Within r²SCAN, TiMo4Al (space group C2/m, monoclinic) ([001] axis strained uniaxially by -0.75%) is found to have a d_max from Mo to its first coordination shell of 3.278 Å and an average transverse strain of 0.213 %.
Within r²SCAN, Mo4W5 (space group C2/m, monoclinic) (biaxial ε∥ = -1%, (001) plane) is found to have a d_max from Mo to its first coordination shell of 2.756 Å and a strain perpendicular to the (001) plane of 0.787 %.
CuNbMo14 (space group Cmmm, orthorhombic) (under an applied pressure of 8 GPa) was studied in r²SCAN, where its d_max from Mo to its first coordination shell equals 3.169 Å and its relative volume change equals -2.882 %.
Within r²SCAN, Mo4Ir2PtAg (space group Pmm2) (+1.5% biaxial strain in the (001) plane) is found to have a d_max from Mo to its first coordination shell of 2.863 Å and a strain perpendicular to the (001) plane of -1.023 %.
Within r²SCAN, NbW2Mo4 (space group C2/m, monoclinic) (under an applied pressure of 4 GPa) is found to have a d_max from Mo to its first coordination shell of 2.783 Å and a relative volume change of -1.422 %.
Within r²SCAN, TiTaRe2Mo2 (space group Imm2, orthorhombic) (under an applied pressure of 5 GPa) is found to have a d_max from Mo to its first coordination shell of 2.583 Å and a relative volume change of -1.822 %.
Nb2Mo3Se10 (space group Cm, monoclinic) (under an applied pressure of 3 GPa) was studied in r²SCAN+D3(BJ), where its d_max from Mo to its first coordination shell equals 2.543 Å and its relative volume change equals -5.470 %.
Within r²SCAN, W5Mo7 (space group P2/m) (+1% biaxial strain in the (001) plane) is found to have a d_max from Mo to its first coordination shell of 2.768 Å and a strain perpendicular to the (001) plane of -0.834 %.
Mo2Co3Si4 (space group Imm2, orthorhombic) was studied in r²SCAN, where its d_max from Mo to its first coordination shell equals 2.383 Å.
Within r²SCAN, wolframite-type MnMoO4 (space group P2/c, monoclinic) (biaxial ε∥ = -0.75%, (001) plane) is found to have a d_max from Mo to its first coordination shell of 2.166 Å and a strain perpendicular to the (001) plane of 0.571 %.
MoCo3SiGe3 (space group P1, triclinic) (under an applied pressure of 7.5 GPa) was studied in r²SCAN, where its d_max from Mo to its first coordination shell equals 2.865 Å and its relative volume change equals -3.829 %.
Within r²SCAN, V2MoO8 (space group Cmm2, orthorhombic) ([100] axis strained uniaxially by +0.75%) is found to have a d_max from Mo to its first coordination shell of 1.901 Å and an average transverse strain of -0.315 %.
TaMoRuCo4Rh (space group Amm2, orthorhombic) ([100] axis strained uniaxially by +1.5%) was studied in r²SCAN, where its d_max from Mo to its first coordination shell equals 2.677 Å and its average transverse strain equals -0.364 %.
ordered Mo0.5W0.5Pt2Si3 (space group Pm, monoclinic) (biaxial ε∥ = -1%, (001) plane) was studied in r²SCAN, where its d_max from Mo to its first coordination shell equals 2.958 Å and its strain perpendicular to the (001) plane equals 0.769 %.
ordered W0.25Mo0.75S0.5Te1.5 (space group Imm2, orthorhombic) (biaxial ε∥ = +1.5%, (010) plane) was studied in r²SCAN+rVV10, where its d_max from Mo to its first coordination shell equals 2.749 Å and its strain perpendicular to the (010) plane equals -0.787 %.
Ta2TiMoSi4 (space group Pmm2, orthorhombic) ([010] axis strained uniaxially by +0.5%) was studied in r²SCAN, where its d_max from Mo to its first coordination shell equals 2.588 Å and its average transverse strain equals -0.227 %.